{"compound": "rock-salt strontium telluride", "system": "ε_[001] = -3%, uniaxial", "method": "DFT-PBEsol", "energy relative to the unstrained structure [meV per atom]": 9.896, "uniaxial tensile stress (negative in compression) [GPa]": -3.059}
{"compound": "α-lithium oxide", "system": "biaxially strained by -1.2% in the (111) plane", "method": "DFT (r2SCAN)", "energy relative to the unstrained structure [meV per atom]": 2.038, "average in-plane stress (tensile positive) [GPa]": -2.837}
{"compound": "lithium zirconium nitride (Li₂ZrN₂)", "space_group": "P3̄m1", "system": "biaxially strained by +0.8% in the (0001) plane", "method": "MACE-MPA-0 (machine-learned potential)", "energy relative to the unstrained structure [meV per atom]": 1.523, "average in-plane stress (tensile positive) [GPa]": 2.907}
{"compound": "hexagonal diamond Si", "space_group": "P63/mmc", "system": "+1.5% shear strain between [1-100] and [11-20]", "method": "GFN1-xTB (tight binding)", "energy relative to the unstrained structure [meV per atom]": 0.754, "shearing stress (τ) [GPa]": 0.731}
{"compound": "cubic zinc sulfide", "system": "ε_[111] = -2.4%, uniaxial", "method": "PW91", "energy relative to the unstrained structure [meV per atom]": 4.402, "uniaxial tensile stress (negative in compression) [GPa]": -2.768}
{"compound": "Al", "space_group": "Fm-3m", "system": "+1.6% biaxial strain in the (111) plane, other dimensions held", "method": "SevenNet-l3i5 (machine-learned potential)", "energy relative to the unstrained structure [meV per atom]": 3.841, "average in-plane stress (tensile positive) [GPa]": 2.172}
{"compound": "rock-salt lead selenide", "system": "biaxially strained by -0.5% in the (111) plane", "method": "GFN1-xTB (tight binding)", "energy relative to the unstrained structure [meV per atom]": 0.339, "average in-plane stress (tensile positive) [GPa]": -0.434}
{"compound": "Ni₂Ga₃", "space_group": "P3̄m1", "system": "biaxially strained by +2% in the (0001) plane", "method": "DFT-PBEsol", "remark": "doubtful", "energy relative to the unstrained structure [meV per atom]": 9.273}
{"compound": "MoSi2-type TaNi₂", "system": "ε_[110] = +1%, uniaxial", "method": "PET-MAD-S 1.6 (machine-learned potential)", "energy relative to the unstrained structure [meV per atom]": 1.242, "uniaxial tensile stress (negative in compression) [GPa]": 3.078}
{"compound": "NaCl-type strontium oxide", "system": "ε_biax = -3% in the (001) plane, all other strains zero", "method": "DFT-PBEsol", "energy relative to the unstrained structure [meV per atom]": 25.28, "average in-plane stress (tensile positive) [GPa]": -8.671}
{"compound": "GeSiC₂", "space_group": "R3m", "system": "biaxially strained by -2.4% in the (112̄0) plane", "method": "GFN1-xTB (tight binding)", "energy relative to the unstrained structure [meV per atom]": 18.59, "average in-plane stress (tensile positive) [GPa]": -10.48}
{"compound": "α-alane (aluminum hydride)", "system": "ε_biax = +2% in the (101̄0) plane, all other strains zero", "method": "DFT (r2SCAN)", "energy relative to the unstrained structure [meV per atom]": 2.428, "average in-plane stress (tensile positive) [GPa]": 2.450}
{"compound": "GeSi3", "space_group": "P-4m2", "system": "+3.6% biaxial strain in the (110) plane, other dimensions held", "method": "DFT (r2SCAN)", "energy relative to the unstrained structure [meV per atom]": 33.11, "average in-plane stress (tensile positive) [GPa]": 6.662}
{"compound": "ferroselite (iron diselenide)", "system": "ε_biax = +2.4% in the (100) plane, all other strains zero", "method": "DFT-PBEsol", "energy relative to the unstrained structure [meV per atom]": 18.25, "average in-plane stress (tensile positive) [GPa]": 7.367}
{"compound": "cubic lithium sulfide", "system": "biaxially strained by -1.2% in the (111) plane", "method": "SevenNet-0 (machine-learned potential)", "energy relative to the unstrained structure [meV per atom]": 1.124, "average in-plane stress (tensile positive) [GPa]": -0.979}
{"compound": "body-centered cubic molybdenum", "system": "biaxially strained by -1.6% in the (001) plane", "method": "spline MEAM (force field)", "energy relative to the unstrained structure [meV per atom]": 12.34, "average in-plane stress (tensile positive) [GPa]": -7.901}
{"compound": "alpha-gallium", "system": "ε_[100] = +1%, uniaxial", "method": "PET-OMAD-S (machine-learned potential)", "energy relative to the unstrained structure [meV per atom]": 0.277, "uniaxial tensile stress (negative in compression) [GPa]": 0.475}
{"compound": "B1 calcium oxide", "system": "ε_[111] = +1.6%, uniaxial", "method": "rigid-ion Morse (force field)", "energy relative to the unstrained structure [meV per atom]": 1.342, "uniaxial tensile stress (negative in compression) [GPa]": 2.012}
{"compound": "Ti₂Ag", "space_group": "I4/mmm", "system": "biaxially strained by +1.5% in the (001) plane", "method": "EAM (force field)", "energy relative to the unstrained structure [meV per atom]": 1.907, "average in-plane stress (tensile positive) [GPa]": 1.013}
{"compound": "cesium auride (CsAu)", "space_group": "Pm3̄m", "system": "ε_biax = +1% in the (001) plane, all other strains zero", "method": "DFT-PBEsol", "energy relative to the unstrained structure [meV per atom]": 0.385, "average in-plane stress (tensile positive) [GPa]": 0.326}
{"compound": "6H-silicon carbide", "space_group": "P6₃mc", "system": "ε_[0001] = +0.8%, uniaxial", "method": "PET-OMAD-S (machine-learned potential)", "energy relative to the unstrained structure [meV per atom]": 1.067, "uniaxial tensile stress (negative in compression) [GPa]": 4.062}
{"compound": "B₂NP", "space_group": "P4̄m2", "system": "under uniaxial strain of +1% in the [001] direction, other dimensions fixed", "method": "GFN1-xTB (tight binding)", "energy relative to the unstrained structure [meV per atom]": 1.254, "uniaxial tensile stress (negative in compression) [GPa]": 4.509}
{"compound": "cubic strontium fluoride", "space_group": "Fm3̄m", "system": "biaxially strained by -2.4% in the (001) plane", "method": "PET-OMat-S (machine-learned potential)", "energy relative to the unstrained structure [meV per atom]": 7.898, "average in-plane stress (tensile positive) [GPa]": -3.223}
{"compound": "layered LiRhO2", "space_group": "R-3m", "system": "+0.8% uniaxial strain along [11-20]", "method": "PET-OMat-S (machine-learned potential)", "energy relative to the unstrained structure [meV per atom]": 0.317, "uniaxial tensile stress (negative in compression) [GPa]": 1.346}
{"compound": "rutile GeO2", "space_group": "P42/mnm", "system": "+1.5% biaxial strain in the (001) plane", "method": "PET-OMat-S (machine-learned potential)", "energy relative to the unstrained structure [meV per atom]": 3.869, "average in-plane stress (tensile positive) [GPa]": 4.017}
{"compound": "NaNCO", "space_group": "R3m", "system": "ε_biax = +2% in the (0001) plane, all other strains zero", "method": "SevenNet-0 (machine-learned potential)", "energy relative to the unstrained structure [meV per atom]": 1.777, "average in-plane stress (tensile positive) [GPa]": 0.897}
{"compound": "GaBAs₂", "space_group": "R3m", "system": "ε_biax = -2.25% in the (0001) plane, all other strains zero", "method": "MACE-MPA-0+D3(BJ) (machine-learned potential)", "energy relative to the unstrained structure [meV per atom]": 9.728, "average in-plane stress (tensile positive) [GPa]": -3.966}
{"compound": "Al₂BAs₃", "space_group": "I4̄m2", "system": "biaxially strained by -1.5% in the (110) plane", "method": "PBEsol+D3(BJ)", "energy relative to the unstrained structure [meV per atom]": 3.896, "average in-plane stress (tensile positive) [GPa]": -2.208}
{"compound": "CaF2", "space_group": "Fm-3m", "system": "+1.5% uniaxial strain along [001], other dimensions held", "method": "PBEsol+D3(BJ)", "energy relative to the unstrained structure [meV per atom]": 1.479, "uniaxial tensile stress (negative in compression) [GPa]": 2.510}
{"compound": "zinc-blende BP", "space_group": "F-43m", "system": "+3% biaxial strain in the (001) plane", "method": "WC", "energy relative to the unstrained structure [meV per atom]": 23.55, "average in-plane stress (tensile positive) [GPa]": 10.19}
{"compound": "magnesium silicide (Mg₂Si)", "space_group": "Fm3̄m", "system": "biaxially strained by +1% in the (110) plane", "method": "DFT (LDA)", "energy relative to the unstrained structure [meV per atom]": 1.430, "average in-plane stress (tensile positive) [GPa]": 1.336}
{"compound": "cubic gallium arsenide", "system": "ε_[110] = -1%, uniaxial", "method": "PET-OMat-S (machine-learned potential)", "energy relative to the unstrained structure [meV per atom]": 0.783, "uniaxial tensile stress (negative in compression) [GPa]": -1.040}